Calculated properties

Cs1 Te4 (P21/c) was studied in r²SCAN, where its phonon thermal conductivity κph in the direction where it is highest, from the Boltzmann equation with r2SCAN at 300 K equals 0.38 W/(m·K).
H1 S2 Tb1 (P21/m) was studied in r2SCAN+rVV10, where its V/N equals 19 Å³ per atom.